Computed values

We ran r2SCAN+rVV10 on ZnAl₂GeSe₆ (space group C2) and found that its computed E_g is 1.85 eV.

When La2FeS4 (space group I-42d) is calculated with r2SCAN+rVV10, the computed E_g is 0.53 eV.

When BaV₃NS₄ (space group P2₁) is calculated with DFT (r2SCAN), the computed E_g is 0.37 eV.

We ran DFT (r2SCAN) on Cs₃OI (space group Pm3̄m) and found that its computed E_g is 0.90 eV.

We ran DFT (r2SCAN) on the titanium oxide Ti₅O₇ (space group C2/m) and found that its computed E_g is 0.00 eV.

As measured, SrO (phase not stated) has a band gap of 5.7 eV (indirect, approximate). When strontium oxide (space group Pm3̄m) is calculated with hybrid DFT (HSE06), the computed E_g is 4.33 eV.

Experiment gives LuRhO3 (Pnma) a band gap of 2.2 eV (perovskite, approximate value). When LuRhO3 (space group Pnma) is calculated with G0W0 with spin-orbit coupling, the computed E_g is 2.31 eV.

When the indium titanium oxide InTi₄O₄ (space group C2/m) is calculated with DFT (r2SCAN), the computed E_g is 0.00 eV.

When the lead rhodium oxide PbRhO₃ (space group Cmcm) is calculated with DFT (r2SCAN), the computed E_g is 0.00 eV.

We ran hybrid DFT (HSE06) on Cu₂ZnAs₂S₃ (space group Amm2) and found that its computed E_g is 0.00 eV.

In experiments on Se0.5Te0.5 (alloy, P3121), the optical gap is 0.75 eV (approximate, nominal composition, optical absorption). When TeSe (space group P1) is calculated with hybrid DFT (HSE06), the computed E_g is 1.02 eV.

When the barium cobalt iron nitride Ba₄CoFeN₄ (space group Cm) is calculated with hybrid DFT (HSE06), the computed E_g is 1.34 eV.

When the copper tin tantalum telluride Cu₂SnTaTe₅ (space group P1̄) is calculated with r2SCAN+rVV10, the computed E_g is 0.00 eV.

We ran DFT (r2SCAN) on the scandium oxide Sc₃O₄ (space group Cc) and found that its computed E_g is 0.70 eV.

We ran DFT (r2SCAN) on intermetallic NiCu₇ (space group Fm3̄m) and found that its computed E_g is 0.00 eV.

Measurements on MgSe (zinc blende, F-43m) find a band gap of 4.05 eV (300 K). We ran r2SCAN+rVV10 on magnesium selenide (space group I4₁md) and found that its computed E_g is 1.71 eV.